Computed values

Compound; Case; Theory; Remark; Quadrupole coupling C_Q of ¹⁷O [MHz]; Field-gradient asymmetry η
InGaZnO4 with an amorphous structure; O atom (bonded to 1 In and 2 Ga at 1.83 to 2.26 Å), defect-free, melt-quenched sample 1; DFT (r2SCAN); "such values missed their lab check; a learned potential made the glass"; 5.31; 0.13